AsSeCl (P21/m); HSE06+D3(BJ); E<sub>form</sub> -0.38 eV atom⁻¹
LuC<sub>3</sub>O<sub>6</sub>H<sub>3</sub> (R3m, rhombohedral); PBEsol; E<sub>form</sub> -1.47 eV atom⁻¹
InGaB2N3Sb (Cm); optB88-vdW (remark: doubtful: it includes the strain energy of another functional's geometry); E<sub>form</sub> -0.37 eV atom⁻¹
HfAg (Pmma); vdW-DF-cx; E<sub>form</sub> 0.03 eV atom⁻¹
Cs<sub>2</sub>SrH<sub>4</sub> (cesium strontium hydride) (I4/mmm, tetragonal); TPSS; E<sub>form</sub> -0.35 eV atom⁻¹
TiBiTe<sub>2</sub> (titanium bismuth telluride) (P-6m2, hexagonal); PBEsol; E<sub>form</sub> -0.44 eV atom⁻¹
KGaS2 (I4/mcm); PET-MAD-S 1.6 (machine-learned potential); E<sub>form</sub> -1.23 eV atom⁻¹
ZnHfF<sub>6</sub> (zinc hafnium fluoride) (Fm-3m, cubic); HSE06; E<sub>form</sub> -3.47 eV atom⁻¹
IrPtCuAl (Pmmm); optB88-vdW; E<sub>form</sub> -0.52 eV atom⁻¹
ZnGa<sub>2</sub>SiO<sub>6</sub> (P-3m1, trigonal); r2SCAN+D3(BJ)-ATM; E<sub>form</sub> -1.98 eV atom⁻¹
BaFe<sub>2</sub>Se<sub>4</sub> (barium iron selenide) (I4/m, tetragonal); MACE-MPA-0 (machine-learned potential) (remark: not the ground state); E<sub>form</sub> -0.72 eV atom⁻¹
Mo6PtRh (Pm-3); HSE06 (remark: doubtful: it includes the strain energy of another functional's geometry); E<sub>form</sub> -0.01 eV atom⁻¹